* Ti2N (dititanium nitride) (P42/mnm), V_N–Cl complex, Cl next to 6 Ti, including the vacancy's formation, Cl taken from HCl with release of H2, removed N referred to the pure element: r2SCAN+rVV10 on rescaled r2SCAN geometries (remark: not checked against measurements) heat of solution without zero-point correction 5.10 eV, solution energy including r2SCAN zero-point energy 5.13 eV
* RhSi (Pnma), Ag on Rh's site, rich limits set by the pure elements or spontaneous vacancies, ignoring other compounds: optB86b-vdW on r2SCAN geometries (remark: not checked against measurements) solution energy of Ag under Rh-rich conditions, relative to bulk Ag 2.13 eV, solution energy of Ag under Si-rich conditions, relative to bulk Ag 0.56 eV